formula	case	method	remark	electron barrier height for polarization directed away from the interface [eV]	Φn (P pointing toward the interface) [eV]	EF − EV at the interface that the polarisation points away from [eV]	depth of the valence-band maximum below the electrode Fermi level (P toward the interface) [eV]
shorted MIM structure with rhodium-terminated RhAl(001) plates and a (001)-oriented P4mm BaTiO3 insulator	ferroelectric thickness 17 cation layers, TiO2 terminal planes, CsCl-structure RhAl contacts strained to match the film, ideally abrupt interfaces, one domain	PBEsol in Quantum ESPRESSO on r²SCAN+rVV10 geometries	the same calculation in HSE06 missed its lab check; the electrode is strained by up to 5.7%; carriers spilled into the film in r2SCAN+rVV10, so barriers and fields reflect a pinned band edge, not the interface	0.18	-0.28	1.64	2.09